According to HSE06, ordered Al$_{0.25}$Ga$_{0.75}$N (Pm$\bar{3}$m) (remark: doubtful: it includes the strain energy of another functional's geometry) has a ΔH$_{mix}$ relative to AlN (Fm$\bar{3}$m) and GaN (Fm$\bar{3}$m) of 26.68 meV per atom.